Simulation summary

According to optB88-vdW, HfTiMoCo (P4mm, #99) has a calculated band gap E_g of 0.00 eV.

At the PBEsol level, MgHfF6 (Fm-3m, #225) (remark: doubtful) shows a hole eff. mass (directional harmonic avg.) of 3.350 m0.